Calculated properties

* RbHoS2(10-14) (R-3m)/Rb2Se(110) (Fm-3m) junction: r2SCAN+rVV10 work of interfacial separation 0.361 J m-2, shortest interatomic distance across the interface 2.90 Å, interface dipole Δ 0.287 eV
* Ta(110) (Im-3m)/RbDyS2(10-14) (R-3m) Schottky contact, fit 2: r2SCAN+rVV10 with HSE06 band edges (remark: this method failed a lab check: a barrier's change between two metals on one substrate; 4f levels left out) Schottky barrier to the conduction band 0.123 eV, Schottky barrier to the valence band 3.02 eV
* AlAs(110) (F-43m)/AlF3(10-14) (R-3c) heterointerface: r2SCAN+rVV10 with HSE06 band edges Ev(film) - Ev(substrate) 6.95 eV, Ec(film) - Ec(substrate) -1.82 eV
* Er2O2Se(01-11) (P-3m1)/KF(100) (Fm-3m) heterointerface: r2SCAN+rVV10 with HSE06 band edges (remark: 4f levels left out) Ev(film) - Ev(substrate) 5.19 eV, Ec(film) - Ec(substrate) -0.234 eV